Simulation summary

* Sn3SiGe4 (space group P-43m): GFN1-xTB (tight binding) compression modulus 69 GPa
* MgAlInTiN₄ (space group P3m1): DFT (PBEsol) compression modulus 168 GPa
* SiGe3 (space group P-4m2): GFN1-xTB (tight binding) compression modulus 72 GPa
* Bi4Sb2Te9 (space group C2/m): PET-OMAD-S+D3(BJ) (machine-learned potential) compression modulus 43 GPa
* MgHg₃ZnTe₅ (space group Imm2): PET-OMat-S (machine-learned potential) compression modulus 35 GPa
* Ca4Te3Se (space group Pm-3m): PET-OMat-S (machine-learned potential) compression modulus 37 GPa
* Cd₂HgZn₂Se₅ (space group Cm): Stillinger-Weber (force field) compression modulus 59 GPa
* MnCoPdNi (space group Pmm2): SevenNet-0 (machine-learned potential) compression modulus 98 GPa
* In3Ga2P4As (space group Imm2): PET-OMAD-S+D3(BJ) (machine-learned potential) compression modulus 72 GPa
* ordered Sc₀.₅In₀.₅N (space group R3̄m): DFT (PBEsol) compression modulus 195 GPa
* MnNiTe2 (space group R-3m): PET-OMat-S (machine-learned potential) compression modulus 54 GPa
* Hf3AlC (space group Cmcm): DFT (PBEsol) compression modulus 149 GPa
* Ta2NbGe3Si3 (space group C2): PET-OMat-S (machine-learned potential) compression modulus 165 GPa
* MgCdZn₂Si₂O₈ (space group C2/m): MACE-MPA-0 (machine-learned potential) compression modulus 165 GPa
* LiInO₂ (lithium indate) (space group R3̄m): DFT (PBEsol) compression modulus 102 GPa
* PdNiGe (space group Pmn2₁): MACE-MPA-0 (machine-learned potential) compression modulus 119 GPa
* Hf₃Ge₄Si₂ (space group C222): PET-OMat-S (machine-learned potential) compression modulus 120 GPa
* TiRe2 (space group P63/mmc): DFT (PBEsol) compression modulus 277 GPa
* ordered In₀.₅Al₁.₅O₃ (space group R3): DFT (PBEsol) compression modulus 214 GPa
* WMoGeSi₃ (space group Amm2): SevenNet-0 (machine-learned potential) compression modulus 196 GPa
* ordered W₀.₅Mo₀.₅Si₂ (space group C2/m): DFT (LDA) compression modulus 231 GPa
* Al4PAs2Sb (space group P-42m): DFT (PBE) compression modulus 65 GPa
* FePd₂Co₃Ni₃ (space group P31m): PET-OMat-S (machine-learned potential) compression modulus 202 GPa
* PdNiBi₂ (space group P3̄m1): PET-OMat-S (machine-learned potential) compression modulus 88 GPa